DFT results

crystal  space group  theory  density of states within about 0.4 eV of the Fermi level [states/eV per atom]
CoPt3Si8  Pm-3m  SCAN  0.171